Calculated properties

1. TlMgYCl6 (P312, no. 149): vdW-DF2 elastic constant C33 17.11 GPa, elastic constant C44 8.98 GPa, Poisson's ratio (Hill average) 0.325, longitudinal speed of sound in a polycrystal 3.109 km/s, transverse speed of sound in a polycrystal 1.583 km/s, elastic Debye temperature 168.0 K
2. SnCu (Cmcm, no. 63): PET-OMat-S (machine-learned potential) energy relative to the P63/mmc structure 42.26 meV/atom
3. Zr3Pt4P4 (I-42m, no. 121): DFT-PBEsol (remark: without LO-TO splitting) highest zone-center phonon 326 cm⁻¹
4. B2PAs (P-4m2, no. 115), at 12 GPa: PET-MAD-S 1.6 (machine-learned potential) mean lattice thermal conductivity at 300 K 508.6 W/(m K), lattice thermal conductivity across the c axis at 300 K 548.9 W/(m K), lattice thermal conductivity along the c axis at 300 K 427.8 W/(m K), mean lattice thermal conductivity at 300 K with a single isotope of each element 551.9 W/(m K)
5. MnPdCuGe2 (I-4m2, no. 119): DFT-HSE06 volume 16.3 Å³ per atom
6. W2AuPd3 (Pmm2, no. 25): DFT-PBEsol density of states within about 0.2 eV of the Fermi level 0.515 states/eV per atom, shear modulus (Hill average) 113.8 GPa, Young's modulus (Hill average) 298.6 GPa, Poisson's ratio (Hill average) 0.312, longitudinal speed of sound in a polycrystal 5.046 km/s, transverse speed of sound in a polycrystal 2.640 km/s
7. MgSn2HgS4 (P2/m, no. 10): DFT-r2SCAN volume 22.0 Å³ per atom
8. Au2HgSiS2Se2 (C2, no. 5), on the lattice of Ag2HgSiS2Se2: DFT-PBEsol computed smallest direct gap 1.259 eV